NaMnSi$_{2}$O$_{6}$ in No. 15 was studied in HSE06, where its calculated energy band gap equals 2.9 eV.